DFT results

Task: estimate the HSE06 result for the neutral germanium vacancy (next to 2 Ge, 3 Sc and 4 Y) in YScGe2 (Pmc21, orthorhombic) (32-site supercell, all Δμ = 0 relative to the elemental phases) (remark: doubtful: it includes the strain energy of another functional's geometry).
Answer: formation energy 2.3 eV